First-principles data

Q³ α-cristobalite SiO<sub>2</sub>(101) surface (4.9 SiOH nm⁻²), band of the Si-O stretch of OH bonded to Si (3 modes per cell) at the reacting site after the step Si-O-H* + HfCl4 → Si-O-HfCl3* + HCl (earlier: SiCl4 binds at O-H and loses Cl as HCl, then H2O replaces the grafted group's Cl with OH, releasing HCl (three times)), 1.6 nm² cell
functional: r2SCAN+rVV10
remark: the product may have lower forms
mean bond distance of the stretching bonds: 1.627 Å
Cartesian force constant of the bonded pair projected onto the bond axis: 26.3 eV/Å²
contribution of the assigned motion to the band: 72 %